* tetragonal Cd₂AsBr [I4̄2d, no. 122]: r²SCAN-L calculated minimum direct energy gap 0.828 eV
* In5GaAs6 [C222]: AM05 calculated band gap 0.00 eV
* Na<sub>2</sub>CaSbH [P4/mmm]: PET-MAD-S 1.6 (machine-learned potential) Voigt–Reuss–Hill shear modulus 28.39 GPa, Hill-averaged Young's modulus 65.38 GPa, C11 77.81 GPa, C12 9.82 GPa, C13 13.65 GPa, C33 54.29 GPa
* ordered In<sub>0.8</sub>Al<sub>0.2</sub>Sb [I-4m2], +2.25% shear, axes [110] and [001]: HSE calculated band gap 0.54 eV